Simulation summary

Crystal; Space group; Case; Functional; Remark; Result
cubic NpTe; Fm-3m; -; GGA-PBEsol; -; "C12 0.17 GPa; C44 9.85 GPa; largest atomic spin magnetic moment 3.896 μ_B; νH 0.301"
tetragonal InSbTe2; P4/mmm; -; r²SCAN; -; "C12 51.40 GPa; C44 12.07 GPa"
tetragonal Hf8Ru3Au; P4/mmm; -; r²SCAN; doubtful; C12 73.85 GPa
cubic VCo2Ge; Fm-3m; -; GGA-PBEsol; -; "C12 208.6 GPa; C44 128.6 GPa; largest atomic spin magnetic moment 1.018 μ_B; νH 0.369"
tetragonal CrOF2; P4/mmm; -; DFT-LDA; not the ground state; "C12 14.63 GPa; C13 30.11 GPa; C33 590.7 GPa; C44 52.77 GPa; largest atomic spin magnetic moment 1.786 μ_B; νH 0.275"
FeNi2Sb; Fm-3m; -; r²SCAN; not the ground state; "C12 153.3 GPa; C44 73.10 GPa; largest atomic spin magnetic moment 3.093 μ_B; νH 0.387; polycrystalline longitudinal elastic wave velocity vl 4.859 km s⁻¹; polycrystalline transverse sound velocity 2.083 km s⁻¹"
cubic KFeO3; Pm-3m; on the lattice of KOsO3; HSE; doubtful; C12 41.01 GPa
ZrCo2Al; Fm-3m; on the lattice of ZrCo2Ga; r²SCAN; -; "C12 117.8 GPa; C44 101.7 GPa; largest atomic spin magnetic moment 0.791 μ_B; νH 0.270; polycrystalline longitudinal elastic wave velocity vl 6.474 km s⁻¹; polycrystalline transverse sound velocity 3.632 km s⁻¹"